{"formula": "Si-doped m-ZrO2 (space group P21/c), 6.25 cat.% Si, with uncompensated O vacancies at 1.56% of O sites", "case": "relaxed lattice parameters and positions (zero stress), one Zr30Si2O63 SQS, no configurational averaging", "xc": "r2SCAN", "remark": "not checked against measurements", "pseudocubic short-axis length [Å]": 5.148, "second-longest pseudocubic lattice parameter [Å]": 5.181, "longest pseudocubic lattice parameter [Å]": 5.373}
{"formula": "tetragonal P42/nmc HfO2 with Sr substituting 3.12% of the cation sites and charge-compensating vacancies on 1.56% of the O sites", "case": "in-plane cell vectors of the polar phase's (111) plane scaled by +3% biaxial strain, own orientation of lowest energy, one special quasi-random Hf31SrO63 cell", "xc": "PBEsol", "remark": "not checked against measurements; the tetragonal cell is distorted, and is tetragonal only on average", "pseudocubic short-axis length [Å]": 5.127, "second-longest pseudocubic lattice parameter [Å]": 5.139, "longest pseudocubic lattice parameter [Å]": 5.202}
{"formula": "tetragonal (P42/nmc) HfO2 co-doped with La on 6.25% and Sc on 6.25% of the cation sites, with compensating vacancies on 3.12% of the O sites", "case": "relaxed lattice parameters and positions (zero stress), one Hf28La2Sc2O62 SQS, no configurational averaging", "xc": "PBEsol", "remark": "not checked against measurements; the tetragonal cell is distorted, and is tetragonal only on average", "pseudocubic short-axis length [Å]": 5.080, "second-longest pseudocubic lattice parameter [Å]": 5.088, "longest pseudocubic lattice parameter [Å]": 5.155}
{"formula": "monoclinic (P21/c) ZrO2 with Y on 6.25% of the cation sites and Nb on 6.25% of the cation sites", "case": "stress-free, one quasi-random Zr28Y2Nb2O64 cell", "xc": "LDA", "remark": "not checked against measurements", "pseudocubic short-axis length [Å]": 5.090, "second-longest pseudocubic lattice parameter [Å]": 5.189, "longest pseudocubic lattice parameter [Å]": 5.240}
{"formula": "tetragonal P42/nmc Hf0.5Zr0.5O2 with La substituting 12.5% of the cation sites and charge-compensating vacancies on 3.12% of the O sites", "case": "in-plane cell vectors of the polar phase's (001) plane scaled by -2% biaxial strain, own orientation of lowest energy, one special quasi-random Hf14Zr14La4O62 cell", "xc": "LDA", "remark": "not checked against measurements; the tetragonal cell is distorted, and is tetragonal only on average", "pseudocubic short-axis length [Å]": 4.966, "second-longest pseudocubic lattice parameter [Å]": 5.123, "longest pseudocubic lattice parameter [Å]": 5.164}
{"formula": "monoclinic (P21/c) Hf0.5Zr0.5O2 with Be on 3.12% of the cation sites and compensating vacancies on 1.56% of the O sites", "case": "clamped to the polar phase's (111) plane at +2% biaxial strain, in its own lowest orientation, one quasi-random Zr16Hf15BeO63 cell", "xc": "r2SCAN", "remark": "not checked against measurements", "pseudocubic short-axis length [Å]": 4.968, "second-longest pseudocubic lattice parameter [Å]": 5.139, "longest pseudocubic lattice parameter [Å]": 5.326}
{"formula": "antipolar orthorhombic (Pbca) Hf0.5Zr0.5O2 with La on 3.12% of the cation sites and Ta on 3.12% of the cation sites", "case": "stress-free, one quasi-random Hf15Zr15LaTaO64 cell", "xc": "r2SCAN+rVV10", "remark": "not checked against measurements", "pseudocubic short-axis length [Å]": 5.029, "second-longest pseudocubic lattice parameter [Å]": 5.081, "longest pseudocubic lattice parameter [Å]": 5.249}
{"formula": "P21/c HfO2 with 6.25% of the cations replaced by Sn", "case": "in-plane cell vectors of the polar phase's (001) plane scaled by -2% biaxial strain, own orientation of lowest energy, one special quasi-random Hf30Sn2O64 cell", "xc": "r2SCAN", "remark": "not checked against measurements", "pseudocubic short-axis length [Å]": 4.927, "second-longest pseudocubic lattice parameter [Å]": 5.150, "longest pseudocubic lattice parameter [Å]": 5.365}
{"formula": "O-deficient, Dy-doped monoclinic ZrO2 (P21/c), 6.25% of cation sites holding Dy and 1.56% of O sites empty for charge neutrality", "case": "relaxed lattice parameters and positions (zero stress), one Zr30Dy2O63 SQS, no configurational averaging", "xc": "r2SCAN", "remark": "not checked against measurements", "pseudocubic short-axis length [Å]": 5.188, "second-longest pseudocubic lattice parameter [Å]": 5.231, "longest pseudocubic lattice parameter [Å]": 5.356}
{"formula": "monoclinic (P21/c) HfO2 with Ce on 6.25% of the cation sites, with the dopants filling adjacent cation planes in turn, normal to the polar phase's b axis", "case": "stress-free, Hf30Ce2O64 cell", "xc": "r2SCAN+rVV10", "pseudocubic short-axis length [Å]": 5.119, "second-longest pseudocubic lattice parameter [Å]": 5.208, "longest pseudocubic lattice parameter [Å]": 5.273}
{"formula": "ZrO2, tetragonal, S.G. P42/nmc, 18.8% of cation sites occupied by Ce", "case": "relaxed lattice parameters and positions (zero stress), one Zr26Ce6O64 SQS, no configurational averaging", "xc": "HSE06", "remark": "not checked against measurements", "pseudocubic short-axis length [Å]": 5.140, "second-longest pseudocubic lattice parameter [Å]": 5.141, "longest pseudocubic lattice parameter [Å]": 5.250}
{"formula": "In-doped antipolar orthorhombic Pbca ZrO2 with 12.5% In on the cation sites and 3.12% charge-compensating O vacancies on the O sites", "case": "relaxed lattice parameters and positions (zero stress), one Zr28In4O62 SQS, no configurational averaging", "xc": "PBEsol", "remark": "not checked against measurements", "pseudocubic short-axis length [Å]": 5.050, "second-longest pseudocubic lattice parameter [Å]": 5.101, "longest pseudocubic lattice parameter [Å]": 5.245}
{"formula": "monoclinic HfO2 of space group P21/c doped with Al (12.5% of cation sites) and Ge (6.25% of cation sites), compensated by vacancies on 3.12% of O sites", "case": "relaxed lattice parameters and positions (zero stress), one Hf26Al4Ge2O62 SQS, no configurational averaging", "xc": "LDA", "remark": "not checked against measurements", "pseudocubic short-axis length [Å]": 5.018, "second-longest pseudocubic lattice parameter [Å]": 5.056, "longest pseudocubic lattice parameter [Å]": 5.201}
{"formula": "tetragonal (P42/nmc) ZrO2 with Ca on 3.12% of the cation sites and compensating vacancies on 1.56% of the O sites", "case": "clamped to the polar phase's (111) plane at -1% biaxial strain, in its own lowest orientation, one quasi-random Zr31CaO63 cell", "xc": "PBEsol", "remark": "not checked against measurements", "pseudocubic short-axis length [Å]": 5.071, "second-longest pseudocubic lattice parameter [Å]": 5.071, "longest pseudocubic lattice parameter [Å]": 5.171}
{"formula": "tetragonal P42/nmc HfO2 with Yb substituting 6.25% of the cation sites and charge-compensating vacancies on 1.56% of the O sites", "case": "relaxed lattice parameters and positions (zero stress), one Hf30Yb2O63 SQS, no configurational averaging", "xc": "PBEsol", "remark": "not checked against measurements", "pseudocubic short-axis length [Å]": 5.058, "second-longest pseudocubic lattice parameter [Å]": 5.065, "longest pseudocubic lattice parameter [Å]": 5.142}
{"formula": "monoclinic P21/c HfO2 co-doped with Lu (12.5%) and Nb (12.5%) on the cation sublattice", "case": "relaxed lattice parameters and positions (zero stress), one Hf24Lu4Nb4O64 SQS, no configurational averaging", "xc": "PBEsol", "remark": "not checked against measurements", "pseudocubic short-axis length [Å]": 5.103, "second-longest pseudocubic lattice parameter [Å]": 5.184, "longest pseudocubic lattice parameter [Å]": 5.275}